Zr<sub>6</sub>PdSb (space group Pm-3, no. 200) was studied in DFT-PBEsol, where its electrical resistivity at 300 K equals 55.1 μΩ·cm.
TaRu<sub>2</sub> (space group I4/mmm, no. 139) was studied in DFT-r2SCAN, where its mean atomic volume equals 15.1 Å3/atom.